DFT results

Compound, Case, Theory, Remark, Result
α-cristobalite SiO2(101) with 4.9 Si-H per nm², "recoil ejection of O from the surface, 12.53 eV primary knock-on atom O, 1.34 Å deeper than the outermost atom, 2 O–Si bonds to the slab, directed along the normal toward vacuum, 1.63 nm² cell, 0 K, one simulation", r2SCAN molecular dynamics, -, kinetic energy of the O along the normal (at 74.47 fs) 0.34 eV; kinetic energy of the O along the normal (at 101.75 fs) 0.26 eV
the reaction ring-C6* → chain-C6* on Al-terminated γ-TiAl(110), "chain-C6: a chain of bare carbon atoms, ring-C6: a ring of bare carbon atoms", rev-vdW-DF2, the surface itself rearranges, C-C distance in the transition state (breaking bond) 1.98 Å; magnitude of the transition state's imaginary frequency (rigid slab) 411 cm-1; net Bader charge on the adsorbate in the transition state -4.34 e; zero-point correction to the forward barrier -0.05 eV